The (0001) surface of LaY4 (space group R-3m) (14.4 Å film) was studied in GGA-PBEsol, where its calculated band gap Eg equals 0.0 eV.
Within r²SCAN-L, Ba2NiP (space group R3m) is found to have a calculated band gap Eg of 0.0 eV.